Within r2SCAN, Ni5Si3 in P63/mcm is found to have a calculated density of 7.05 g/cm³, an energy relative to competing phases of 38 meV per atom, a cohesive energy Ec of 5.14 eV per atom and an electronic density of states at the Fermi level N(EF) of 0.38 per eV per atom.
Rb3MoO4 in P21/c was studied in r2SCAN+U, where its volume equals 21 A^3/atom.
Li4WO5 in I4 was studied in r2SCAN+U, where its calculated density equals 5.48 g/cm³ and its energy relative to competing phases equals 32 meV per atom.
MgAl2SiAs4 in I-42m (temperature: 300) was studied in Boltzmann equation in the hybrid HSE06, where its average κL at 300 K (HSE06, BTE) equals 35.53 W m-1 K-1, its HSE06 Boltzmann-transport lattice thermal conductivity κl along the poorest-conducting direction at 300 K equals 35.24 W m-1 K-1, its highest-to-lowest directional ratio of lattice thermal conductivity κl at 300 K obtained by solving the BTE with HSE06 equals 1.02, its average fractional linewidth Γ/ω at T = 300 K from the HSE06 phonon BTE equals 0.40 % and its off-diagonal share of the lattice thermal conductivity at 300 K in an HSE06 BTE calculation equals 0.21 %.
TlPbCuSiO4 in P21/c (temperature: 300) was studied in Boltzmann equation in PET-MAD, on a structure that the potential relaxed and DFT didn't, where its BTE-calculated κ_latt in the direction of easiest heat flow at 300 K (ML interatomic potential) equals 0.79 W m-1 K-1, its lattice thermal conductivity along the least conductive direction at 300 K (BTE, machine-learned potential) equals 0.33 W m-1 K-1, its κph anisotropy ratio (max/min, 300 K, MLFF + BTE) equals 2.40, its average phonon linewidth as a percentage of frequency at 300 K from a BTE calculation with a machine learning potential (MLP) equals 5.00 %, its ratio of coherences' conductivity κC to total lattice thermal conductivity at 300 K (Boltzmann equation, machine-learned force field) equals 40.23 % and its 4ph share of the total scattering rate of heat-carrying phonons at 300 K (phonon BTE with an ML potential) equals 18.3 %.
Within r2SCAN+rVV10, Na4AgAlTe4 in Pbca is found to have a calculated density of 3.83 g/cm³, an energy relative to competing phases of 57 meV per atom and a cohesive energy Ec of 2.95 eV per atom.
Within r2SCAN, KLi2As in Pmmn is found to have a calculated density of 2.28 g/cm³, an energy relative to competing phases of -11 meV per atom and a cohesive energy Ec of 2.44 eV per atom.
CaMgTe2 in R-3m (temperature: 300) was studied in Boltzmann equation in PET-MAD, on a structure that the potential relaxed and DFT didn't, where its ratio of coherences' conductivity κC to total lattice thermal conductivity at 300 K (Boltzmann equation, machine-learned force field) equals 4.27 %, its 4ph share of the total scattering rate of heat-carrying phonons at 300 K (phonon BTE with an ML potential) equals 11.7 %, its phonon mean free path at 50% cumulative lattice thermal conductivity at 300 K (BTE, machine-learning potential) equals 24.4 nm, its a-axis lattice thermal conductivity at 300 K (BTE, machine-learned potential) equals 3.17 W m-1 K-1, its κL along b at 300 K (BTE, MLIP) equals 3.17 W m-1 K-1 and its lattice thermal conductivity along the c axis at 300 K (BTE, MLIP) equals 3.98 W m-1 K-1.
InSiPS in P1 was studied in r2SCAN+rVV10, where its calculated density equals 3.75 g/cm³, its energy relative to competing phases equals 84 meV per atom and its cohesive energy Ec equals 3.90 eV per atom.
Within r2SCAN, a (131)-oriented surface of ScNi2B2C in Cmcm (NSP calculation) is found to have a workfunction of 4.5 eV.
Within r2SCAN+U, with HSE06's ε∞, β-Cu2V2O7 in C2/c is found to have an ε(0) of 9.
BeCr2O4 in Fd-3m was studied in r2SCAN+U, where its elastic shear modulus equals 126 GPa and its Young's modulus (Y) equals 315 GPa.
Within r2SCAN, SrAg6Al4Ge2O12 in Cm is found to have a difference in %R between polarizations (λ = 633 nm) of 60 points, an average interband ε2 from 800 to 2500 nm of 0.0, an average 700–1350 nm optical absorption per particle volume for a small spherical nanoparticle in water of 38.5 μm² per μm³ and an average 400–700 nm optical absorption per particle volume for a small spherical nanoparticle in water of 4.7 μm² per μm³.
Within HSE06, GeSi2As in P-3m1 is found to have a calculated lowest direct bandgap of 1.07 eV.
Within r2SCAN, LiCdSb in F-43m is found to have a bulk modulus B of 42 GPa.
Within Boltzmann equation in r2SCAN+U, Cu3V2O8 in P21/c (remark: without scattering by spins) is found to have a κL,max/κL,min (r2SCAN+U, 300 K) of 3, a smallest principal value of the r2SCAN+U lattice thermal conductivity tensor at 300 K of 2.49 W m-1 K-1 and a κl,avg (300 K, phonon BTE, r2SCAN+U) of 5.77 W m-1 K-1.